DFT results

Fe$_{2}$PtPd (Cmmm) by GGA-PBEsol -> atomic volume 13.3 A^3/atom